Simulation summary

| formula | symmetry | case | functional | remark | result |
|---|---|---|---|---|---|
| gas-phase reaction WCl5 + Si(OCH3)(OSiH3)3 → W(CH3O)Cl4 + SiCl(OSiH3)3 | - | second reactant: a molecular model of a methoxy group; surface modeled: silica | ωB97X-D3(BJ) | - | change in entropy from reactants to products at 298 K and 1 bar 18.6 J/(mol K); ΔZPE of reaction -0.8 kJ mol⁻¹ |
| shorted parallel-plate capacitor made of (0001)-oriented WZ GaN and (111)-oriented, niobium-terminated NbN electrodes | - | 8-cation-layer monodomain film, rock-salt NbN electrodes strained to match it | PBEsol with a finer k-mesh on r2SCAN+rVV10 geometries | the same calculation in r2SCAN+rVV10 missed its lab check; an interface reacted; a band edge is near the Fermi level in r2SCAN+rVV10, so carriers may spill into the film; includes any change in the interface's bonding | ferroelectric modulation of the electron barrier height (polarisation away from minus towards the electrode) 0.51 eV |
| Hf₀.₅Zr₀.₅O₂ in the tetragonal P42/nmc structure with Sr replacing 6.25% of the cations, charge-balanced by vacancies on 3.12% of the O sites | - | Hf₁₅Zr₁₅Sr₂O₆₂ SQS supercell, one configuration, matched to the polar phase's (111) plane at 0% biaxial strain, own lowest-energy orientation | DFT (PBEsol) | not checked against measurements; the tetragonal cell is distorted, and is tetragonal only on average | orientationally averaged ε∞ 5.22 |
| Ti at the coincidence interface of Mo(110) with bcc Ta(110) | - | one solute atom per 0.63 nm², matched at 9:8 surface cells, rotated by 19.5°, Ta strained by 1.1% and 1.1% | DFT (r2SCAN) | not checked against measurements; an idealized interface, with no sites tried inside the Ta; an atom of the conductor has entered the other material | surface segregation energy of the solute at the Ta fracture surface relative to a substitutional site in bulk Mo (negative = favorable) 1.28 eV |
| Sc at the Σ9 (221)[1-10] symmetric tilt grain boundary in fcc Cu | - | substituting for Cu, 1.3 solute atoms per nm² | PBEsol + Landauer transport | the same calculation in r2SCAN missed its lab check on pure metals' clean boundaries; may not be converged | added area-specific resistance vs. the undoped boundary 0.067 fΩ m²; area-specific resistance 0.314 fΩ m²; mean probability of electron backscattering at the interface 26.4 %; G/A (Landauer) 0.8396 ×10¹⁵ S/m² |
| the reaction cyclo[CCHCH2CH(O)CHCH]* + O* → cyclo[CCHCHCH(O)CHCH]* + OH* on Ru(10-15) | - | - | r2SCAN+rVV10//rev-vdW-DF2 | the same calculation in rev-vdW-DF2 missed its lab check | activation energy relative to the separately adsorbed reactants 1.88 eV |
| aqueous conversion of [MoO2(OH)2(H2O)] (distorted trigonal bipyramidal, singlet) to [MoO2(OH)2(H2O)2] (octahedral, singlet) | - | any H2O consumed or released counted as liquid water | LC-ωPBE-D3(BJ)/SMD//B3LYP-D4 with no outer waters | not checked against measurements | standard Gibbs free energy change at 25 °C 12.9 kJ mol⁻¹ |
| Y₂O₃(111) (bixbyite, Ia-3, fluorinated surface, 3.1 F/nm²) | - | reaction Y(CH3)2* + F* + CH4(g) → Y(CH3)3* + HF(g) at a top Y atom (originally bonded to 3 O and 3 F), 1.94 nm² supercell | ωB97M-V//r2SCAN+rVV10 | not checked against measurements; a state may be metastable | reaction energy of the ligand's uptake 3.05 eV |
| anatase cell of 12 TiO₂ units with 2 Zn and 4 Ta occupying Ti positions | - | lowest-energy configuration found, relaxed to zero stress, space group P-1 | r2SCAN+rVV10 | not checked against measurements | average bond length at the Zn sites 2.053 Å; effective number of nearest neighbors around Zn 5.6; average bond length at the Ta sites 1.971 Å; effective number of nearest neighbors around Ta 5.9; average bond length at the Ti sites 1.951 Å; effective number of nearest neighbors around Ti 5.9 |
| silyl-transfer reaction Nb(CH₃)₃Cl₂ + SiH₄ → Nb(SiH₃)(CH₃)₃Cl + HCl in the gas phase | - | - | ωB97M-V//ωB97X-D3(BJ) | not checked against measurements | ΔrH(298 K) 152.6 kJ mol⁻¹; reaction free energy ΔG at 100 °C and 1 bar 150.8 kJ mol⁻¹; reaction free energy ΔG at 200 °C and 1 bar 149.1 kJ mol⁻¹; reaction free energy ΔG at 300 °C and 1 bar 147.0 kJ mol⁻¹; reaction free energy ΔG at 400 °C and 1 bar 144.5 kJ mol⁻¹ |
| CaNi₂Si₂ | I4/mmm | single-crystalline, (111) top surface, in-plane current with I ⟂ [1-10], specularity parameter p = 0 at all surfaces | r2SCAN + a Boltzmann size-effect model | not checked against measurements; its bulk resistivity comes from a calculation that missed its lab check | resistivity of a 5 nm wide square wire at 295 K 30.4 μΩ cm; resistivity of a 10 nm wide square wire at 295 K 20.9 μΩ cm; resistivity of a 20 nm wide square wire at 295 K 16.2 μΩ cm |
| GaN (P63mc) with Se on 2.08% of the N sites (9.2×10²⁰ cm⁻³) | - | periodic array of neutral dopants, at the undoped r2SCAN lattice, no spin-orbit coupling | HSE06 on r2SCAN geometries | this method missed its lab check | ΔEBM (pristine host, rigid-band model, equal electron density) 1.324 eV; m*e,opt of the undoped host in the RBA at matched carrier density 0.406 mₑ; unscreened plasma energy of the undoped host in the rigid-band approximation at the same electron concentration 1.76 eV |